Hg2BeSeTe2 [Imm2], at 3 GPa by HSE06 hybrid DFT → calculated lowest direct bandgap 0.723 eV